{"compound": "gaseous Ga(NH3)", "system": "name: amminegallium", "method": "ωB97M-V without VV10//ωB97X-D3(BJ)", "remark": "not checked against measurements", "mean electronic polarisability at zero frequency [Å³]": 13.4}